a learned potential, in random cells that it relaxed and DFT didn't gives CdZn15 (space group P-6m2) (pair: Cd Zn) a chemical ordering energy from an ML potential on its own optimized structures, without DFT reoptimization of -3 meV/atom.
a learned potential, in random cells that it relaxed and DFT didn't predicts that B2 FeRh (space group Pm3̄m) has a chemical ordering energy from an ML potential on its own optimized structures, without DFT reoptimization of 129 meV/atom.